Calculated properties

crystal, system, functional, Mo–Cl Wiberg bond index, WBI_min(Mo–OH), WBI_max(Mo–OH), lowest Mo–H2O bond order (Wiberg), largest Mo–water Wiberg bond order
[MoCl(OH)2(H2O)3] in water, "octahedral, quartet", ωB97M-V/SMD//B3LYP-D4 with no outer waters, 0.56, 0.63, 0.64, 0.25, 0.27